| compound | symmetry | case | theory | result |
|---|---|---|---|---|
| Y2Mn2Ga2Ge | C2/m | - | PET-OMat-S (machine-learned potential) | G_VRH 34.34 GPa; Young's modulus (Voigt–Reuss–Hill average) 89.44 GPa; Poisson's ratio νH in the Hill approximation 0.302; polycrystalline longitudinal elastic wave velocity vl 4.472 km/s; polycrystalline transverse sound velocity 2.381 km/s; elastic Debye temperature θD 293.9 K |
| ordered GeSe0.25S0.75 | P1, triclinic | - | r2SCAN+rVV10 | formation enthalpy -0.23 eV per atom |
| La2Hf2O5Se2 | I4/mmm | - | HSE06 | theoretical Eg 2.82 eV |
| La2PdMgSb2O2 | P-4m2 | - | r2SCAN | atomic volume 21.8 Å³/atom |
| U2Rh2Ga | P4/mbm | - | PBEsol | atomic volume 18.7 Å³/atom |
| orthorhombic yttrium orthoaluminate | - | +2% (100) biaxial strain | r2SCAN | d_max from O to its first coordination shell 1.937 Å; strain perpendicular to the (100) plane -1.582 % |
| BaZrPbO5 | C2/c, monoclinic | -1% (100) biaxial strain | HSE06 | theoretical minimum direct band gap 2.877 eV; total energy per atom referenced to zero strain 2.177 meV per atom; mean in-plane stress (negative in compression) -2.220 GPa |
| CSe2 | P-3m1 | - | rVV10 | formation enthalpy 1.40 eV per atom |